Simulation summary

Formula & Space group & System & Method & Remark & Defect formation energy [eV] \\
\hline
SrPdSb & P63/mmc & neutral B interstitial, 24-atom cell, from the pure elements & MACE-MPA-0 (machine-learned potential) & - & 1.62 \\
CdHg$_5$Se$_2$Te$_4$ & Cm & neutral $\mathrm{Te_{Se}}$ (next to 4 Hg), 36-atom cell, from the pure elements & DFT-LDA & doubtful: it includes the strain energy of another functional's geometry & 0.01 \\
Zr$_4$RhCo & I422 & neutral $\mathrm{H_{i}}$, 24-atom cell, from the pure elements & PET-OMat-S (machine-learned potential) & - & -0.72 \\
BaY$_3$Ru & P6$_3$/mmc & neutral $\mathrm{Vac_{Ru}}$, 30-atom cell, from the pure elements & r2SCAN meta-GGA & - & 1.77 \\
NaTlS$_3$ & Cm & neutral $\mathrm{Vac_{Na}}$, 30-atom cell, from the pure elements & DFT (PBEsol) & - & 2.30 \\
Zr$_4$CuC$_2$ & Cmcm & neutral $\mathrm{Cu_{Zr}}$ (next to 3 C), 28-atom cell, from the pure elements & r2SCAN meta-GGA & - & 2.92 \\
Pb$_4$S$_3$Te & Amm2 & neutral $\mathrm{Vac_{Te}}$, 32-atom cell, from the pure elements & r2SCAN meta-GGA & - & 2.07 \\
HfTi$_3$O$_8$ & Immm & neutral $\mathrm{Vac_{O}}$ (site 2 of 3), 36-atom cell, from the pure elements & DFT (PBEsol) & doubtful & 4.85 \\
MnGe$_2$Cl$_6$ & C2/m & neutral $\mathrm{Vac_{Cl}}$ (1-fold site), 27-atom cell, from the pure elements & rev-vdW-DF2 & - & 3.39 \\
La$_6$ZrO$_{12}$ & R$\bar{3}$ & neutral $\mathrm{Zr_{La}}$, 38-atom cell, from the pure elements & HSE06 hybrid DFT & doubtful: it includes the strain energy of another functional's geometry & -3.03 \\
NiAg$_2$Al$_4$ & I4mm & neutral $\mathrm{Ni_{Ag}}$ (site 2 of 2), 35-atom cell, from the pure elements & DFT-LDA & doubtful: it includes the strain energy of another functional's geometry & -0.39 \\
BaPtSn$_3$ & I4mm & neutral $\mathrm{Vac_{Pt}}$, 25-atom cell, from the pure elements & TM & doubtful: it includes the strain energy of another functional's geometry & 1.95 \\
SnGe$_4$Si & P1 & neutral $\mathrm{Ge_{Si}}$ (next to 2 Ge and 2 Sn), 24-atom cell, from the pure elements & HSE06 hybrid DFT & doubtful: it includes the strain energy of another functional's geometry & -0.09 \\
Cd$_3$HgZn$_2$Se$_6$ & Cm & neutral $\mathrm{Vac_{Se}}$ (next to 2 Cd, 1 Hg and 1 Zn), 36-atom cell, from the pure elements & r2SCAN meta-GGA & - & 1.98 \\
Y$_3$Au$_2$Al & P4/mmm & neutral $\mathrm{Al_{Au}}$, 24-atom cell, from the pure elements & PET-OMAD-S (machine-learned potential) & - & 0.99 \\
TiMnRuSi & F$\bar{4}$3m & neutral $\mathrm{Ru_{Ti}}$, 32-atom cell, from the pure elements & r2SCAN+rVV10 & - & 1.98 \\